Relaxed structures from a DFT study of interstitial O near the interface of amorphous HfO2 on amorphous InGaZnO4

They can include metastable forms and reference structures, such as a clean host or a free molecule. Learned potentials proposed many of the starting structures, and made any amorphous part.

A periodic cell (Ga20Hf40In20O161Zn20), relaxed in HSE06:
261
Lattice="11 0 0 0 11 0 0 0 26.3517" pbc="T T T"
O 7.925 1.094 0.055
O 6.068 8.423 0.106
In 1.718 9.329 0.249
O 4.364 5.739 0.428
O 5.205 0.106 0.48
Ga 0.849 4.336 0.705
O 3.44 8.297 0.662
In 9.616 2.095 0.937
O 10.384 5.608 0.874
Zn 5.239 2.043 1.012
O 0.192 7.976 1.129
O 7.686 9.806 1.504
Zn 6.981 7.478 1.576
O 7.193 5.413 1.681
In 4.863 9.577 1.807
In 1.897 1.047 1.907
In 9.708 9.512 1.895
O 0.75 10.297 1.874
O 0.738 2.83 1.969
O 1.843 5.371 1.964
Zn 7.286 0.609 2.067
O 3.645 2.175 2.2
Ga 9.006 5.518 2.229
In 3.639 6.622 2.185
O 8.773 7.448 2.329
O 6.597 2.41 2.411
Ga 0.659 6.772 2.467
O 9.242 3.677 2.642
O 9.26 0.886 2.701
O 5.362 7.756 2.766
O 3.226 10.478 2.789
Zn 2.961 3.806 2.888
Zn 6.218 4.218 2.936
O 1.998 7.834 3.107
O 5.874 10.837 3.404
O 4.518 4.916 3.463
O 10.476 5.938 3.635
Ga 1.685 9.635 3.56
Zn 4.273 0.955 3.697
In 0.106 3.847 3.788
Zn 8.179 2.455 3.866
O 10.282 9.286 3.949
O 1.212 0.639 4.098
O 7.68 5.989 4.548
In 10.208 0.344 4.63
O 1.995 4.046 4.566
In 9.129 7.589 4.565
In 5.807 7.186 4.726
Ga 6.852 10.381 4.865
O 3.698 6.872 4.956
O 7.287 8.648 4.999
O 6.809 3.294 5.056
O 10.213 2.672 5.217
O 8.197 0.665 5.263
O 3.768 1.735 5.382
O 2.187 9.521 5.372
In 3.647 4.867 5.519
Ga 7.283 4.834 5.928
In 2.044 0.639 6.065
Zn 5.452 2.182 6.077
Ga 3.017 8.082 6.112
O 5.985 0.108 6.337
O 5.654 5.641 6.304
O 9.883 7.502 6.533
O 0.01 10.692 6.535
O 4.76 8.512 6.737
Zn 0.325 8.765 6.941
Ga 10.634 3.113 6.96
Ga 7.735 0.996 7.104
O 1.829 7.5 7.371
O 3.287 4.53 7.522
O 0.026 4.817 7.523
O 8.314 4.921 7.457
Ga 4.874 10.179 7.483
O 0.999 1.952 7.574
O 6.482 2.267 7.726
Zn 5.588 7.012 7.704
O 3.133 10.757 7.698
O 9.203 2.197 7.776
Ga 9.704 6.168 7.759
Zn 1.731 5.652 8.031
O 8.46 10.614 8.077
In 10.394 0.424 8.422
O 7.203 7.316 8.708
In 7.839 3.471 8.966
O 0.545 9.589 9
Zn 2.053 2.281 9.124
O 5.752 10.44 9.051
Ga 4.213 4.549 9.195
O 4.535 6.449 9.221
Ga 2.353 10.04 9.232
In 7.538 9.231 9.273
Zn 5.518 1.416 9.485
O 10.155 6.812 9.46
O 3.943 2.718 9.558
O 3.616 8.919 9.923
O 6.112 4.494 9.984
O 2.435 5.37 10.005
O 2.191 0.527 10.252
O 7.191 1.979 10.31
O 10.091 0.959 10.381
Ga 3.175 7.131 10.444
In 6.333 6.564 10.532
Ga 10.906 8.713 10.541
O 8.987 4.036 10.711
O 9.106 9.224 10.753
O 1.303 2.784 10.901
Ga 9.631 5.777 10.874
O 1.473 7.757 11.07
O 6.35 8.732 11.074
Ga 4.817 9.851 11.091
O 4.984 0.659 11.312
In 8.363 0.692 11.396
Zn 0.67 0.688 11.505
Ga 1.681 4.457 11.489
In 3.368 1.881 11.577
Zn 6.876 3.401 11.711
O 8.148 6.506 11.697
O 4.508 6.682 11.841
O 0.064 5.276 11.946
O 3.359 3.932 12.206
O 0.439 9.794 12.193
In 9.934 3.209 12.527
In 8.074 8.598 12.554
O 3.934 9.321 12.684
O 8.011 2.216 12.9
Ga 4.413 5.196 12.905
Ga 1.402 8.298 12.901
O 7.557 10.621 12.932
O 6.134 4.492 13.148
O 10.751 1.385 13.156
O 2.64 0.998 13.306
O 10.615 7.504 13.282
Zn 5.194 8.093 13.392
O 2.1 6.591 13.511
O 0.997 3.76 13.637
Zn 7.731 5.816 13.71
O 6.9 7.545 13.839
O 9.752 8.461 13.929
Zn 10.408 10.407 13.898
O 9.389 4.641 13.978
Hf 0.316 5.613 14.176
Zn 3.297 10.321 14.182
Hf 1.381 1.983 14.494
Hf 7.332 0.961 14.563
O 4.29 5.514 14.747
O 1.845 8.8 14.726
O 5.581 2.245 15.061
O 8.898 10.893 15.213
Hf 2.996 7.081 15.348
O 4.615 8.271 15.313
O 0.586 0.19 15.435
Hf 5.695 4.218 15.394
O 8.363 2.366 15.703
O 7.357 5.197 15.666
O 6.023 10.826 15.732
O 2.809 2.559 15.851
O 1.674 5.556 15.87
O 10.239 5.98 15.889
O 0.044 2.683 15.959
O 3.269 10.75 16.059
Hf 9.168 4.235 16.177
Hf 9.893 1.087 16.49
Hf 4.496 1.244 16.535
Hf 1.269 9.696 16.735
Hf 5.826 9.013 16.754
O 7.489 7.997 16.938
O 2.349 7.823 17.158
O 10.781 8.212 17.158
O 5.398 4.267 17.329
Hf 1.739 3.319 17.485
Hf 0.574 6.365 17.46
O 10.862 4.304 17.638
O 10.468 10.577 17.751
O 8.302 4.595 17.947
O 5.056 7.38 17.867
O 5.838 1.459 18.039
Hf 6.737 6.081 18.138
Hf 9.019 8.708 18.14
O 9.319 1.923 18.259
O 3.462 2.266 18.256
O 2.22 10.242 18.358
O 5.093 9.899 18.492
O 7.949 10.37 18.516
O 2.08 5.114 18.567
O 1.028 1.992 18.723
Hf 3.535 8.486 19.023
Hf 5.212 3.198 19.153
O 8.113 7.154 19.211
Hf 9.815 3.705 19.282
O 10.582 6.125 19.316
Hf 9.689 0.367 19.61
Hf 6.312 0.236 19.728
Hf 2.553 0.83 19.694
O 5.829 5.276 19.689
O 1.669 7.752 19.709
O 9.982 9.003 19.944
O 6.832 2.493 20.172
O 4.556 1.261 20.366
Hf 1.363 5.744 20.381
O 8.636 4.724 20.518
O 0.537 0.148 20.608
O 4.27 7.582 20.65
O 3.014 9.911 20.608
O 9.72 2.14 20.716
O 0.386 4.024 20.733
O 4.172 3.815 20.796
O 8.111 0.137 20.88
Hf 9.245 6.624 20.916
Hf 0.79 9.108 21.036
O 2.273 1.985 21.395
O 5.993 9.91 21.429
Hf 4.664 5.711 21.59
Hf 7.51 3.547 21.741
O 0.145 7.012 21.743
Hf 0.375 2.215 21.861
O 7.936 7.813 21.862
O 2.539 5.919 21.981
Hf 4.125 2.324 22.325
O 6.503 5.217 22.276
Hf 4.193 9.223 22.252
Hf 7.913 9.764 22.372
O 2.082 8.678 22.594
O 10.083 9.543 22.565
O 4.052 0.223 22.846
O 8.932 5.604 22.841
O 6.163 2.429 22.893
O 5.086 7.388 23.083
O 8.742 2.859 23.198
O 4.145 4.28 23.213
Hf 1.534 6.957 23.444
O 0.605 0.807 23.45
O 0.407 3.374 23.518
Hf 7.24 6.731 23.562
O 8.52 0.109 24.002
O 7.241 8.778 24.094
O 3.255 2.105 24.299
Hf 9.694 4.403 24.31
Hf 10.406 10.402 24.367
O 3.976 9.273 24.498
O 6.133 0.326 24.59
Hf 7.352 1.985 24.553
O 0.092 6.013 24.578
O 2.956 6.351 24.693
Hf 4.137 0.241 24.876
O 5.886 5.862 24.889
O 0.63 8.624 24.894
Hf 1.2 2.057 24.992
Hf 3.982 4.365 25.175
O 8.494 6.401 25.232
Hf 4.581 7.434 25.316
O 8.184 3.66 25.487
O 5.533 3.105 25.766
Hf 10.163 7.271 25.849
Hf 7.298 10.031 25.777
O 10.822 0.779 25.922
O 10.703 3.319 25.925
O 9.312 9.242 25.871
O 2.229 3.701 25.986
O 2.392 0.374 26.124
Zn 6.81 4.801 26.244

A periodic cell (Ga20Hf40In20O161Zn20, charge -1, net moment 1 μB), relaxed in HSE06:
261
Lattice="11 0 0 0 11 0 0 0 26.3517" pbc="T T T"
O 7.928 1.071 0.044
O 6.071 8.418 0.091
In 1.709 9.337 0.255
O 4.35 5.752 0.443
O 5.181 0.111 0.489
Ga 0.849 4.341 0.723
O 3.43 8.305 0.675
In 9.597 2.107 0.938
O 10.374 5.615 0.885
Zn 5.212 2.048 1.033
O 0.177 7.99 1.13
O 7.659 9.798 1.503
Zn 6.972 7.496 1.594
O 7.181 5.421 1.701
In 4.832 9.591 1.822
In 1.876 1.049 1.947
In 9.691 9.557 1.894
O 0.736 10.308 1.862
Zn 7.269 0.612 2.048
O 0.736 2.842 1.99
O 1.83 5.383 1.969
O 3.632 2.164 2.229
Ga 8.993 5.523 2.241
In 3.624 6.626 2.217
O 8.772 7.464 2.329
O 6.618 2.434 2.371
Ga 0.633 6.774 2.464
O 9.267 0.848 2.658
O 9.229 3.67 2.656
O 5.35 7.775 2.773
O 3.19 10.459 2.826
Zn 2.941 3.802 2.901
Zn 6.195 4.229 2.97
O 1.963 7.841 3.106
O 5.843 10.868 3.378
O 4.481 4.922 3.456
O 10.45 5.936 3.635
Ga 1.613 9.631 3.58
Zn 4.217 0.93 3.742
In 0.085 3.853 3.811
Zn 8.126 2.466 3.854
O 10.293 9.31 3.943
O 1.192 0.636 4.108
In 10.181 0.377 4.641
O 1.975 4.061 4.571
O 7.645 6.038 4.554
In 9.11 7.62 4.553
In 5.781 7.245 4.752
Ga 6.819 10.43 4.849
O 3.663 6.89 4.933
O 6.737 3.349 5.002
O 7.28 8.704 4.974
O 8.147 0.752 5.192
O 10.22 2.657 5.233
O 3.702 1.724 5.409
O 2.081 9.49 5.402
In 3.608 4.895 5.537
Ga 7.237 4.862 5.916
In 1.986 0.629 6.116
Zn 5.388 2.215 6.078
Ga 2.977 8.076 6.115
O 5.915 0.159 6.279
O 5.604 5.662 6.282
O 9.89 7.516 6.495
O 10.962 10.731 6.542
O 4.735 8.541 6.678
Zn 0.334 8.792 6.909
Ga 10.641 3.095 6.985
Ga 7.732 1.086 7.055
O 8.304 4.931 7.409
O 1.815 7.478 7.385
Ga 4.814 10.219 7.438
O 3.257 4.524 7.533
O 0.036 4.815 7.479
O 0.989 1.941 7.612
O 6.479 2.337 7.668
Ga 9.711 6.147 7.684
Zn 5.479 7.016 7.694
O 3.058 10.688 7.728
O 9.191 2.218 7.784
O 8.433 10.639 7.911
Zn 1.721 5.646 8.103
In 10.336 0.385 8.48
O 7.127 7.33 8.626
In 7.825 3.521 8.964
O 0.519 9.543 8.969
O 5.742 10.506 8.956
In 7.457 9.269 9.103
Zn 2.017 2.205 9.185
Ga 4.17 4.52 9.223
O 4.441 6.444 9.196
Ga 2.337 9.951 9.322
O 10.113 6.785 9.387
Zn 5.513 1.43 9.47
O 3.918 2.667 9.523
O 6.048 4.471 9.933
O 3.697 8.929 9.999
O 2.381 5.38 10.075
O 2.171 0.448 10.319
O 7.202 1.984 10.272
Ga 10.759 8.439 10.314
O 10.141 1.113 10.404
In 6.235 6.58 10.46
Ga 3.151 7.144 10.536
O 9.043 9.533 10.458
O 8.983 4.096 10.668
O 1.398 2.731 10.981
Ga 9.604 5.885 10.991
O 6.424 8.754 10.997
O 1.521 7.972 11.074
Ga 4.89 9.824 11.188
O 5.031 0.649 11.306
In 8.361 0.629 11.296
Zn 0.655 0.632 11.566
In 3.402 1.853 11.588
Ga 1.736 4.405 11.604
Zn 6.871 3.421 11.696
O 7.891 6.313 11.661
O 4.518 6.704 11.817
O 10.052 7.598 11.837
O 0.046 5.131 11.992
O 3.512 3.93 12.125
In 8.219 8.538 12.281
In 9.881 3.22 12.424
O 0.342 9.921 12.54
O 7.979 2.172 12.867
Ga 4.473 5.241 12.883
O 4.319 9.396 12.898
Ga 1.119 8.268 12.951
O 7.814 10.55 12.952
O 10.796 1.545 13.217
O 6.167 4.486 13.186
O 2.689 1.007 13.349
O 2.09 6.638 13.481
O 1.296 3.831 13.665
Zn 7.776 5.835 13.707
Zn 5.609 8.386 13.785
O 10.594 7.521 13.856
O 7.306 7.702 13.902
Zn 10.318 10.632 13.936
O 9.457 4.586 14.012
Hf 0.377 5.581 14.214
Zn 3.283 10.324 14.189
Hf 7.378 0.939 14.546
Hf 1.438 2.045 14.497
O 4.326 5.54 14.726
O 1.939 8.833 14.754
O 5.624 2.227 15.079
Hf 3.072 7.141 15.306
O 8.936 10.858 15.271
Hf 5.702 4.21 15.378
O 0.616 0.238 15.525
O 4.777 8.223 15.535
O 7.393 5.14 15.64
O 8.41 2.316 15.702
O 6.06 10.804 15.736
O 2.868 2.563 15.906
O 1.753 5.625 15.883
O 0.083 2.734 15.969
O 10.299 5.908 15.972
O 3.264 10.759 16.101
Hf 9.201 4.217 16.171
Hf 9.934 1.105 16.52
Hf 4.534 1.212 16.544
Hf 1.338 9.685 16.704
O 7.572 7.783 16.936
Hf 6.035 9.079 16.988
O 10.844 8.2 17.139
O 2.445 7.819 17.179
O 5.441 4.311 17.344
Hf 1.769 3.273 17.528
Hf 0.65 6.359 17.472
O 10.922 4.27 17.723
O 10.323 10.532 17.77
O 5.89 1.494 18.045
O 8.338 4.562 17.965
Hf 6.793 6.066 18.149
O 5.203 7.48 18.071
Hf 9.045 8.639 18.121
O 9.319 1.883 18.301
O 3.489 2.253 18.309
O 7.573 10.046 18.292
O 2.151 10.206 18.408
O 4.94 10.025 18.525
O 2.138 5.086 18.6
O 1.029 1.879 18.698
Hf 3.557 8.486 19.034
Hf 5.246 3.221 19.164
Hf 9.811 3.668 19.294
O 10.62 6.15 19.34
O 8.166 7.126 19.263
Hf 9.864 0.346 19.644
Hf 6.306 0.236 19.691
Hf 2.605 0.792 19.707
O 5.864 5.263 19.73
O 1.704 7.724 19.725
O 10.026 9.06 19.917
O 6.859 2.504 20.2
O 4.595 1.255 20.397
Hf 1.386 5.721 20.386
O 8.672 4.703 20.553
O 3.025 9.893 20.639
O 8.161 0.028 20.687
O 0.621 0.141 20.673
O 0.403 4.009 20.739
O 4.279 7.591 20.705
O 9.779 2.099 20.753
O 4.196 3.817 20.813
Hf 9.273 6.599 20.944
Hf 0.843 9.079 21.039
O 2.307 1.996 21.382
O 6.02 9.933 21.451
Hf 4.673 5.714 21.598
Hf 7.495 3.578 21.766
O 0.165 7.024 21.762
Hf 0.422 2.227 21.889
O 7.966 7.812 21.873
O 2.545 5.906 22
Hf 4.142 2.322 22.335
O 6.507 5.243 22.308
Hf 4.218 9.218 22.276
Hf 7.936 9.767 22.329
O 10.101 9.566 22.549
O 2.106 8.667 22.618
O 4.056 0.223 22.86
O 6.17 2.43 22.911
O 8.936 5.611 22.87
O 5.107 7.401 23.123
O 8.737 2.884 23.211
O 4.158 4.279 23.228
O 0.632 0.813 23.47
O 0.415 3.385 23.543
Hf 1.539 6.95 23.456
Hf 7.243 6.752 23.587
O 8.524 0.141 23.951
O 7.274 8.803 24.074
O 3.258 2.11 24.309
Hf 9.696 4.405 24.334
Hf 10.402 10.417 24.358
O 3.975 9.276 24.52
O 6.13 0.329 24.604
Hf 7.36 1.978 24.56
O 0.09 6.02 24.597
O 2.957 6.341 24.702
Hf 4.132 0.245 24.89
O 5.891 5.859 24.914
O 0.623 8.636 24.895
Hf 1.207 2.055 25.022
Hf 3.984 4.367 25.189
O 8.488 6.408 25.254
Hf 4.575 7.428 25.341
O 8.195 3.644 25.523
O 5.528 3.109 25.788
Hf 7.289 10.024 25.773
O 10.805 0.788 25.918
O 10.71 3.325 25.945
Hf 10.157 7.287 25.858
O 9.306 9.262 25.863
O 2.234 3.7 26.008
O 2.382 0.388 26.134
Zn 6.809 4.79 26.268

A periodic cell (Ga20Hf40In20O161Zn20, charge -2), relaxed in HSE06:
261
Lattice="11 0 0 0 11 0 0 0 26.3517" pbc="T T T"
O 7.89 1.039 0.057
O 6.068 8.404 0.083
In 1.726 9.324 0.24
O 4.356 5.739 0.448
O 5.189 0.084 0.477
Ga 0.858 4.355 0.73
O 3.439 8.291 0.677
In 9.505 2.164 0.911
O 10.361 5.604 0.867
Zn 5.235 2.02 1.031
O 0.208 7.974 1.112
O 7.638 9.778 1.516
Zn 6.999 7.505 1.573
O 7.187 5.421 1.712
In 4.84 9.577 1.823
O 0.734 10.303 1.823
In 1.866 1.046 1.933
O 1.845 5.41 1.949
In 9.693 9.577 1.86
O 0.808 2.883 2.015
Zn 7.272 0.58 2.089
O 3.651 2.134 2.206
Ga 8.999 5.517 2.243
In 3.642 6.619 2.236
O 6.661 2.416 2.34
O 8.804 7.464 2.281
Ga 0.652 6.783 2.458
O 9.274 0.846 2.636
O 9.243 3.661 2.647
O 5.386 7.764 2.743
Zn 2.917 3.772 2.849
O 3.19 10.444 2.791
Zn 6.221 4.192 2.96
O 1.975 7.844 3.106
O 4.493 4.866 3.398
O 5.837 10.85 3.401
O 10.469 5.933 3.614
Ga 1.6 9.632 3.55
Zn 4.2 0.907 3.735
In 0.106 3.859 3.813
Zn 8.156 2.447 3.873
O 10.331 9.3 3.895
O 1.216 0.626 4.066
O 2 4.076 4.542
O 7.718 6.006 4.506
In 9.156 7.619 4.521
In 10.194 0.378 4.603
In 5.858 7.237 4.704
O 3.745 6.885 4.831
O 7.331 8.698 4.941
Ga 6.81 10.415 4.879
O 6.733 3.327 4.972
O 8.15 0.728 5.2
O 10.207 2.639 5.193
O 3.719 1.676 5.413
In 3.688 4.883 5.443
O 2.11 9.47 5.358
Ga 7.284 4.828 5.871
Ga 3.041 8.058 6.029
In 2.019 0.546 6.108
Zn 5.392 2.169 6.115
O 5.68 5.678 6.218
O 5.93 0.121 6.33
O 10.97 10.739 6.449
O 9.925 7.481 6.451
O 4.785 8.532 6.629
Zn 0.371 8.78 6.845
Ga 10.682 3.032 6.944
Ga 7.733 1.02 7.081
O 1.845 7.37 7.199
O 3.375 4.403 7.404
O 0.098 4.758 7.359
O 8.349 4.871 7.362
Ga 4.82 10.156 7.532
O 1.031 1.889 7.574
Ga 9.764 6.073 7.592
Zn 5.635 7.055 7.613
O 6.532 2.329 7.67
O 3.043 10.566 7.742
O 9.239 2.184 7.784
Zn 1.812 5.559 7.923
O 8.492 10.604 7.932
In 10.387 0.379 8.45
O 7.219 7.344 8.62
O 0.393 9.546 8.778
O 5.88 10.526 8.948
In 7.915 3.489 8.976
O 4.562 6.366 9.021
Zn 2.161 1.977 9.101
Ga 4.297 4.462 9.073
In 7.574 9.26 9.191
O 10.101 6.611 9.318
Ga 2.304 9.691 9.395
Zn 5.589 1.406 9.494
O 4.001 2.639 9.512
O 3.978 8.918 9.85
O 6.147 4.467 9.876
O 2.482 5.281 9.853
Ga 10.8 8.261 10.064
O 2.227 0.314 10.248
Ga 3.308 7.125 10.23
O 1.697 8.002 10.168
O 7.277 1.954 10.296
O 10.154 1.009 10.431
In 6.347 6.582 10.437
O 9.169 9.374 10.578
O 9.051 4.014 10.74
O 1.451 2.6 10.866
Ga 9.73 5.767 11.016
O 6.563 8.748 11.04
Ga 5.005 9.793 11.144
O 5.081 0.635 11.311
Ga 1.77 4.327 11.258
In 8.389 0.591 11.37
Zn 0.68 0.483 11.52
In 3.421 1.826 11.567
O 8.052 6.361 11.635
O 4.505 6.633 11.622
Zn 6.951 3.38 11.697
O 10.504 7.399 11.702
O 0.203 4.895 12.038
O 3.315 3.927 12.22
In 8.4 8.445 12.431
O 1.186 9.8 12.371
In 9.986 3.086 12.57
Ga 4.436 5.235 12.756
O 4.353 9.316 12.802
O 8.045 2.172 12.921
Ga 0.54 8.26 13.037
O 6.059 4.425 13.064
O 7.884 10.593 13.087
O 10.837 1.279 13.25
O 2.853 1.046 13.366
Zn 2.788 10.088 13.488
Zn 7.534 5.737 13.604
O 1.622 6.84 13.617
O 7.169 7.598 13.846
O 9.385 4.685 13.906
Zn 5.558 8.433 13.878
O 9.965 8.685 13.866
O 1.003 3.491 14.14
Zn 9.918 10.549 14.061
Hf 0.419 5.325 14.264
O 4.169 5.703 14.544
Hf 7.333 1.051 14.626
Hf 1.493 1.593 14.696
O 1.968 8.976 14.96
O 5.746 2.304 15.172
Hf 2.95 7.27 15.353
O 0.267 0.02 15.455
Hf 5.19 4.203 15.504
O 7.045 5.109 15.548
O 4.699 8.265 15.623
O 8.627 10.971 15.621
O 8.63 2.507 15.659
O 5.865 10.846 15.746
O 10.244 5.992 15.846
O 1.755 5.626 15.928
O 2.764 0.365 16.044
O 3.388 3.048 15.974
Hf 8.848 4.489 16.061
O 0.628 2.232 16.441
Hf 9.885 1.184 16.645
Hf 4.488 1.258 16.555
Hf 1.231 9.741 16.748
O 7.512 7.839 16.989
Hf 5.974 9.151 17.022
O 10.749 8.236 17.212
O 2.359 7.849 17.256
Hf 0.541 6.361 17.434
O 10.866 4.284 17.538
O 5.342 4.48 17.462
Hf 1.849 3.358 17.579
O 8.258 4.734 17.939
O 10.262 10.619 17.905
O 5.866 1.589 18.077
Hf 6.694 6.168 18.231
O 5.144 7.599 18.157
Hf 8.976 8.722 18.186
O 3.44 2.221 18.346
O 9.285 1.964 18.405
O 7.471 10.104 18.372
O 2.1 10.305 18.431
O 4.82 10.158 18.463
O 2.052 5.18 18.621
O 1.032 2.25 19.088
Hf 3.467 8.584 19.073
Hf 5.211 3.278 19.215
Hf 9.906 3.77 19.262
O 10.569 6.115 19.317
O 8.121 7.205 19.323
Hf 6.25 0.31 19.715
Hf 9.78 0.44 19.76
Hf 2.544 0.888 19.766
O 5.796 5.351 19.812
O 1.622 7.823 19.785
O 9.945 9.116 19.99
O 6.804 2.554 20.246
O 4.554 1.305 20.439
Hf 1.365 5.829 20.412
O 8.626 4.727 20.478
O 0.555 0.216 20.723
O 4.199 7.642 20.735
O 2.98 9.961 20.677
O 8.084 0.11 20.771
O 9.696 2.227 20.84
O 4.124 3.852 20.829
O 0.335 4.166 20.859
Hf 9.245 6.589 20.951
Hf 0.761 9.152 21.106
O 2.308 2.008 21.516
O 5.983 9.925 21.454
Hf 4.658 5.744 21.626
Hf 7.584 3.581 21.789
O 0.118 7.065 21.782
Hf 0.413 2.333 21.891
O 7.964 7.802 21.915
O 2.525 5.943 22.028
O 6.505 5.22 22.317
Hf 4.178 9.232 22.284
Hf 4.151 2.353 22.367
Hf 7.892 9.764 22.357
O 2.064 8.702 22.648
O 10.075 9.594 22.575
O 4.046 0.235 22.879
O 6.191 2.456 22.924
O 8.914 5.538 22.851
O 5.101 7.39 23.128
O 4.154 4.304 23.246
O 8.729 2.888 23.322
O 0.577 0.86 23.48
Hf 1.519 6.975 23.477
O 0.414 3.429 23.582
Hf 7.229 6.725 23.586
O 8.49 0.126 23.979
O 7.251 8.79 24.09
O 3.279 2.132 24.348
Hf 9.684 4.42 24.401
Hf 10.374 10.454 24.383
O 3.958 9.268 24.527
O 6.111 0.331 24.592
Hf 7.316 1.997 24.6
O 0.07 6.043 24.604
O 2.937 6.353 24.72
Hf 4.117 0.244 24.893
O 5.887 5.843 24.923
O 0.593 8.652 24.903
Hf 1.195 2.064 25.029
Hf 3.985 4.36 25.204
O 8.493 6.358 25.236
Hf 4.569 7.42 25.346
O 8.228 3.606 25.658
O 5.552 3.095 25.782
Hf 7.258 10.03 25.779
O 10.776 0.813 25.937
Hf 10.141 7.299 25.873
O 9.285 9.263 25.89
O 10.728 3.325 25.968
O 2.237 3.709 26.017
O 2.364 0.384 26.119
Zn 6.806 4.792 26.286
